Simulation summary

AK13 predicts that monoclinic MgSiN2 (space group Cm, #8) has an electron effective mass of 0.64 m_e.